Calculated properties

Ti₂NbCo(110) slab (space group P4/mmm, tetragonal), slab thickness = 4.2 Å by MVS => N(E) within ~0.2 eV of EF 0.728 states/eV per atom
Mn2Bi3 (space group R-3c) by r2SCAN => N(E) within ~0.2 eV of EF 0.529 states/eV per atom, spin polarization near the Fermi level -22.23 %, max. atomic spin moment ms 3.968 μ_B
Sc₃Pt₂Al (space group Immm, orthorhombic) by PBEsol => N(E) within ~0.2 eV of EF 0.656 states/eV per atom, shear modulus (VRH average) 37.73 GPa, E_Hill 102.2 GPa, Hill-averaged Poisson ratio 0.354, polycrystalline longitudinal sound velocity 4.496 km/s, polycrystalline transverse sound velocity 2.137 km/s
Nb2Co (space group I4/mcm) by LDA => N(E) within ~0.2 eV of EF 0.918 states/eV per atom
Sc₃PdAl₃Si₂(101̄0) slab (space group P6̄2m, hexagonal), slab thickness = 5.7 Å by r2SCAN+D3(BJ) => N(E) within ~0.2 eV of EF 0.359 states/eV per atom
Ca2GaAl2 (space group C2/m) by r2SCAN => N(E) within ~0.2 eV of EF 0.409 states/eV per atom
Ta₂Ge(101) slab (space group I4/mcm, tetragonal), slab thickness = 10.0 Å by HISS => N(E) within ~0.2 eV of EF 0.504 states/eV per atom
CaPd4Ga2Al (space group R-3m) by PBEsol => N(E) within ~0.2 eV of EF 0.382 states/eV per atom
Mg2TaPt3 (space group P4/mmm), (110) surface, 8.1 Å film by r2SCAN+SOC => N(E) within ~0.2 eV of EF 0.558 states/eV per atom
Ta₃Ru₄Al (space group R3̄m, rhombohedral) by optB88-vdW => N(E) within ~0.2 eV of EF 0.798 states/eV per atom
CaNi2In2 (space group C2/m) by r2SCAN-L => N(E) within ~0.2 eV of EF 0.632 states/eV per atom
NpAsTe (space group P4/nmm), (100) surface, 6.1 Å film by PBEsol => N(E) within ~0.2 eV of EF 2.801 states/eV per atom, spin polarization near the Fermi level 91.87 %
BaCaAg2Zn2 (space group P-3m1), (11-20) surface, 7.0 Å film by GAM => N(E) within ~0.2 eV of EF 0.588 states/eV per atom
V2MoFe (space group Fm-3m), (110) surface, 6.2 Å film by HSE06 => N(E) within ~0.2 eV of EF 0.616 states/eV per atom
Ba₂AgSi, (112̄0)-oriented slab, thickness t ≈ 9 Å (ordered-cell indices), Zn substitution at the outermost Ag sites by HSE06 => N(E) within ~0.2 eV of EF 0.680 states/eV per atom
TiIrAl2, (100) film, about 8 Å thick, with Si for the outermost Al by HSE06 => N(E) within ~0.2 eV of EF 0.506 states/eV per atom
Ti₂NbSi₆(001) slab (space group C222, orthorhombic), slab thickness = 19.7 Å by BEEF-vdW => N(E) within ~0.2 eV of EF 0.460 states/eV per atom
Nb5Mo (space group P4/mmm) by PBEsol => N(E) within ~0.2 eV of EF 1.147 states/eV per atom, shear modulus (VRH average) 43.88 GPa, E_Hill 122.5 GPa, elastic modulus C11 305.4 GPa, elastic modulus C12 146.9 GPa, elastic modulus C13 143.2 GPa
Fe₂Ga₂S₅ (space group P3̄m1, trigonal) by rVV10 (remark: not the ground state) => N(E) within ~0.2 eV of EF 0.840 states/eV per atom, spin polarization near the Fermi level -63.12 %, max. atomic spin moment ms 3.205 μ_B
TiCo₆Al₅(010) slab (space group Cmmm, orthorhombic), slab thickness = 18.1 Å by HSE12 => N(E) within ~0.2 eV of EF 0.201 states/eV per atom
Zr2PdSi2 (space group Immm), (100) surface, 7.6 Å film by r2SCAN+SOC => N(E) within ~0.2 eV of EF 0.780 states/eV per atom
Ti₂ZnAl₃(101̄0) slab (space group P6₃/mmc, hexagonal), slab thickness = 4.4 Å by BEEF-vdW => N(E) within ~0.2 eV of EF 0.859 states/eV per atom
V (vanadium) (space group Fd3̄m, cubic), (001) slab, slab thickness = 6.3 Å by TM => N(E) within ~0.2 eV of EF 0.964 states/eV per atom
Ni2InSn2 (space group Pmmn), (100) surface, 8.8 Å film by TM => N(E) within ~0.2 eV of EF 0.460 states/eV per atom
WTi₂O₆, (101̄0)-oriented slab, thickness t ≈ 13 Å (ordered-cell indices), Nb substitution at the outermost Ti sites by r2SCAN => N(E) within ~0.2 eV of EF 0.512 states/eV per atom
V₃Ru(001) slab (space group Cmcm, orthorhombic), slab thickness = 6.3 Å by r2SCAN => N(E) within ~0.2 eV of EF 1.230 states/eV per atom
Ni₂AuSn₂(112̄0) slab (space group P3m1, trigonal), slab thickness = 8.5 Å by r2SCAN => N(E) within ~0.2 eV of EF 0.568 states/eV per atom
UIr2Si2 (space group P4/nmm), (100) surface, 8.1 Å film by PBEsol+SOC (remark: not the ground state) => N(E) within ~0.2 eV of EF 1.419 states/eV per atom, max. atomic spin moment ms 1.379 μ_B, magnitude of the largest atomic orbital magnetic moment 2.128 μ_B
CoCu₃Sn₆(001) slab (space group P2₁/c, monoclinic), slab thickness = 9.1 Å by HSE06 => N(E) within ~0.2 eV of EF 0.314 states/eV per atom
PtB (platinum monoboride) (space group P3̄m1, trigonal) by OFR2 => N(E) within ~0.2 eV of EF 0.095 states/eV per atom
FeCu₂Al₄(101̄1) slab (space group R3̄m, rhombohedral), slab thickness = 10.5 Å by PBEsol => N(E) within ~0.2 eV of EF 0.434 states/eV per atom
Y₂Ni₆B(111) slab (space group Fm3̄m, cubic), slab thickness = 17.8 Å by r2SCAN (remark: doubtful: the average over energy may be far from the value at the Fermi level itself, and can even change the other way) => N(E) within ~0.2 eV of EF 0.517 states/eV per atom